Calculated properties

InHgPTe in R3m, +1.5% biaxial strain in the (10-10) plane | SCAN+rVV10 | density of states N(E) averaged over approximately E_F ± 0.2 eV 0.036 states/eV per atom
Sc3SeS2 in Cmcm | r²SCAN | V/N 18.9 Å^3/atom
Zr6Ni2ON in C2/m | AM05 (remark: doubtful: it includes the strain energy of another functional's geometry) | E_mix (ref. Zr3NiO and Zr3NiN, both Cmcm) -5.391 meV atom⁻¹
FeTeSe in Pmn2_1 | GGA-PBEsol | lowest zone-center optical phonon frequency (negative if imaginary) 123.1 cm-1 | isotropic average of the lattice thermal conductivity tensor at room temperature 18.41 W m⁻¹ K⁻¹ | direction-averaged lattice contribution to the thermal conductivity at room temperature with every element isotopically pure 20.08 W m⁻¹ K⁻¹
GaZn3 in R-3m | HSE | density of states N(E) averaged over approximately E_F ± 0.2 eV 0.213 states/eV per atom | Fermi-surface average of v_F 12.32 10⁵ m/s
ZnCuRuZr in Pmmm | HISS | calculated band gap E_g 0.00 eV
Ga2B2AsBi3 in C2 | LDA | density of states N(E) averaged over approximately E_F ± 0.4 eV 0.062 states/eV per atom
CdCaH2O2F2 in Pm | LDA | V/N 11.0 Å^3/atom
Ag3As11 in Cm, +1% biaxial strain in the (001) plane | HSE (remark: without LO-TO splitting) | highest optical phonon frequency at Γ 280 cm-1
AgIBr6 in Fm-3m | r²SCAN | formation enthalpy -0.15 eV/atom
Heusler LiPd2Ge in Fm-3m | PET-OMAD-S (machine-learned potential) | elastic constant C11 131.3 GPa | elastic constant C12 135.1 GPa | elastic constant C44 71.01 GPa
ordered Mg0.4Zn0.6 in R-3m | GGA-PBEsol (remark: without LO-TO splitting) | highest optical phonon frequency at Γ 246 cm-1
Al3In4P6Sb in Cm | optB88-vdW | direction-averaged hole mass m_h (harmonic mean) 0.229 m_0
RhB in I4/mmm | AM05 | density of states N(E) averaged over approximately E_F ± 0.4 eV 0.421 states/eV per atom
Rb2Cd2SnTe4 in C2/m | r²SCAN | lowest zone-center optical phonon frequency (negative if imaginary) 20.59 cm-1 | relative permittivity ε_r (electronic contribution, averaged over directions) 7.096 | orientationally averaged refractive index in the long-wavelength limit 2.664
Mg4CsPAs2 in P4/mmm, +2% biaxial strain in the (100) plane | r²SCAN (remark: without LO-TO splitting) | highest optical phonon frequency at Γ 319 cm-1